First-principles data

Cu6ZnO8 (Fm-3m), neutral zinc vacancy (V_Zn), under zinc-rich conditions
functional: r²SCAN
remark: ends as Cu on Zn's site beside a vacancy of Cu
E_form: 4.7 eV